Calculated properties

Calculations on ScIn3S6 (I41/amd) with r2SCAN+rVV10 yield a calculated band gap of 1.26 eV.
Calculations on hexagonal Hf₂GeN (P6₃/mmc) with r2SCAN yield a density of 12.13 g/cm³, an energy above competing phases of 119 meV/atom, a cohesive energy of 6.53 eV/atom and a states at Fermi level of 0.34 per eV per atom.
With band alignment (HSE06, as a correction to r2SCAN+rVV10), we obtain for the (110) surface of Zn4TeSe2S (I-42m) a limiting barrier from rutile TiO2 by HSE06 of -2.20 eV, a barrier for holes from rutile TiO2 by HSE06 of -2.20 eV and a barrier for electrons from rutile TiO2 by HSE06 at the most stable face of 1.34 eV.
With PBE0, we obtain for rhombohedral Li₂₄RuNb₇O₃₂ (R3m) an energy of formation of -2.42 eV per atom.
Calculations on tetragonal BaAg₂O₂ (I4₁/amd) with HISS yield a calculated band gap by HISS of 3.71 eV and a calculated excess of the least direct gap over the band gap by HISS of 0.00 eV.
With r2SCAN+rVV10, we obtain for the (102) surface of Ga4GeAs2Te (I-42m) a surface energy of 0.79 J/m².
With r2SCAN, we obtain for Sc16AgAl47 (I4/mmm) a bulk modulus of 94 GPa.
With r2SCAN, we obtain for rhombohedral Na₈Si₇O₁₈ (R3̄m) a net moment of 0.00 μB per atom.